DFT results

Compound  Symmetry  Case  Method  Bader charge [e]  Shortest Si-Si distance (the lower of its 2 distinct values) [Å]  Shortest Si-Si distance (the higher of its 2 distinct values) [Å]
elemental silicon(110) surface  Fd-3m  19.2 Å slab, with a stepped cut in a cell of 7.69 × 10.88 Å, on one of the slab's two faces, for the outermost Si atom  DFT (r2SCAN)  0.18  2.293  2.295